Calculated properties

| Crystal | Space group | Functional | Energy to give off solid Se by the RPA [eV per Se atom] |
|---|---|---|---|
| MgHgSe2 | Pmn21 | the RPA on a reaction (on r2SCAN's orbitals) | 0.40 |